[r2SCAN+rVV10] Mo(110), with half a layer of O in threefold hollows (2×1), surface Mo atom (bonded to O and 10 Mo, and to N of the adsorbate; 0.9 Å below the adsorbate-free surface's top heavy atom; one of 2 alike) beside reacted Hf(NEtMe)4 (split into C9H24HfN3 (on Mo and O) and C3H8N (on Mo)), coverage 0.55 per nm² (remark: other products may be lower): bond length Mo-O = 2.18 Å, shortest bond length Mo-Mo = 2.56 Å, longest bond length Mo-Mo = 3.35 Å, bond length Mo-N (to the adsorbate) = 2.44 Å